DFT results

PBE predicts that monoclinic Ti₂CrN₃ (C2/m) has a density of states within about 0.4 eV of the Fermi energy of 0.396 states/eV per atom, a spin polarization near the Fermi level of -13.84 % and a maximum atom-resolved spin moment of 2.181 μ_B.
r2SCAN predicts that a sheet of ordered NbMo₀.₅W₀.₅Se₄ has a ΔH_f of -0.80 eV atom⁻¹.
PBE+D3(BJ) gives a sheet of HfZrSe6 (Pm) (2 layers) (remark: doubtful) a density of states within about 0.2 eV of the Fermi energy of 0.142 states/eV per atom.
PW91 gives the (112̄0) facet of rhombohedral B₂NP (R3m) (slab thickness = 7.2 Å) an electron affinity (EA) of 4.75 eV.
PBE predicts that the (11-20) surface of Rb4IrAuC4 (P-3m1) (11.0 Å film) has a valence band maximum below the vacuum level of 1.88 eV.
WC gives the (112̄0) facet of rhombohedral KO₃Br (R3m) (slab thickness = 5.9 Å) an electron affinity (EA) of 2.13 eV.
PBE+D3(BJ) gives a sheet of 2H-SnS2 (P-3m1) (4 layers) a valence band maximum below the vacuum level of 6.62 eV. In experiments on SnS2 (P-3m1), the ionisation energy is 6.54 eV.
PW91 gives the (111) surface of Co (Fm-3m) (10.2 Å film) a WF of 3.87 eV. In experiments on Co (fcc, Fm-3m), the work function is 5 eV.